First-principles data

Task: estimate the LAK on r2SCAN geometries result for an O atom (of a hydroxyl; neighbours Zn at 1.99 Å (which has 4 O), In at 2.32 Å (6 O); H at 0.962 Å; 0.96 Å from the defect) at interstitial H (charge -1; as a hydroxyl; nearest metals Zn at 2.5 Å, Ga at 2.7 Å, Ga at 2.8 Å, Zn at 2.8 Å and In at 2.9 Å) in a-InGaZnO4 obtained at a quenching rate of 3 K ps⁻¹ (remark: such values missed their lab check; a learned potential made the glass; metals trap two of the electrons, and in HSE06 such forms are almost never as stable as charge +1).
Answer: C_Q (e²qQ/h) of ¹⁷O -7.32 MHz and quadrupolar asymmetry parameter ηQ 0.27